Calculated properties

Al4N2AsSb (Pmm2, No. 25) ((100) in-plane biaxial strain of -1%) was studied in DFT (PBEsol) (remark: doubtful: the k-mesh, or the interpolation on it, may be too coarse), where its volume per atom equals 16.2 Å^3/atom. Within r2SCAN meta-GGA, Ni9ZnSb2 (I4/mmm, No. 139) (I4/mmm-type order, 67% pairs of dissimilar atoms) is found to have a volume per atom of 12.0 Å^3/atom. Pb3MgS4 (P4/mmm, No. 123) ((001) in-plane biaxial strain of +3%) was studied in HSE06 hybrid DFT, where its volume per atom equals 26.0 Å^3/atom. Hf2TiPd4P4 (Pm, No. 6) (ε_[001] = -1.5%, uniaxial) was studied in DFT (PBEsol), where its volume per atom equals 15.6 Å^3/atom.